crystal; space group; functional; remark; Ba2In2O5–Ba2Al2O5 mixing energy (I-42m endmembers as reference) [meV per atom]
Ba2AlInO5; Fmm2; PBEsol+D3; doubtful: the cell and its end members may not have kept one structure; -1.650